* trigonal Ti$_3$Cr$_3$CN$_5$ [P3m1, No. 156]: PBEsol+DMFT (remark: not the ground state) maximum dynamically screened moment of a d shell in the paramagnetic state 2.800 μ_B, largest instantaneous d-shell magnetic moment 3.042 μ_B
* (0 1 0)-oriented monoclinic calcium peroxide surface [C2/c, No. 15], 3.5 Å film: hybrid DFT (HSE06) ionisation energy 6.21 eV
* orthorhombic BaO$_3$ [Aea2, No. 41]: DD-PBE0 theoretical energy gap 5.92 eV
* cubic Ni$_2$Zn$_3$Ge [Fd$\bar{3}$m, No. 227]: PET-OMat-S (machine-learned potential) E$_{form}$ -0.22 eV per atom